Simulation summary

4H-SiC, Mg dopant on a Si site (MgSi), 4H polytype, charge 0, spin 1, on the quasi-cubic site of Si, about Cs symmetry, nucleus: Si with 4 C at 1.85 to 1.89 Å, 1.85 Å from the atom with the most spin, mean of 2 alike
functional: r2SCAN on HSE06 geometries
remark: the isotropic part lacks core polarization
isotropic hyperfine constant a(²⁹Si): 12.9 MHz
axial component b of the ²⁹Si hyperfine tensor (A∥ = a + 2b): -0.39 MHz

alpha-quartz SiO2 (P3221), F–F complex (F_i–F_i), charge -1, spin 1/2, about C1 symmetry, nucleus: Si with 4 O at 1.60 to 1.63 Å, 3.44 Å from the atom with the most spin
functional: PBEsol on HSE06 geometries
remark: this charge is never the stable one; HSE06, which gave the structure, may spread the hole too far; the isotropic part lacks core polarization
isotropic hyperfine constant a(²⁹Si): 14.4 MHz
axial component b of the ²⁹Si hyperfine tensor (A∥ = a + 2b): -0.51 MHz

Si, Mg on a lattice site (MgSi), charge 0, spin 1, about C3v symmetry, nucleus: Si with 4 Si at 2.32 to 2.36 Å, 2.32 Å from the atom with the most spin, mean of 3 alike
functional: r2SCAN on HSE06 geometries
remark: the isotropic part lacks core polarization
isotropic hyperfine constant a(²⁹Si): 2.06 MHz
axial component b of the ²⁹Si hyperfine tensor (A∥ = a + 2b): -0.86 MHz

β-Si3N4 (P63/m), Hf on Si's site, charge -1, spin 1/2, about Cs symmetry, nucleus: Si with 4 N at 1.72 to 1.74 Å, 4.6 Å from the atom with the most spin
functional: PBEsol on HSE06 geometries
remark: the isotropic part lacks core polarization
isotropic hyperfine constant a(²⁹Si): -73.8 MHz
axial component b of the ²⁹Si hyperfine tensor (A∥ = a + 2b): -3.66 MHz

zinc-blende SiGe (F-43m), vacancy of Si, an ordered alloy, charge +1, spin 1/2, about C3v symmetry, nucleus: Si with 4 Ge at 2.40 to 2.41 Å, 2.41 Å from the atom with the most spin, mean of 3 alike
functional: PBEsol on HSE06 geometries
remark: sensitive to the k-mesh; the isotropic part lacks core polarization
isotropic hyperfine constant a(²⁹Si): -10.2 MHz
axial component b of the ²⁹Si hyperfine tensor (A∥ = a + 2b): -3.69 MHz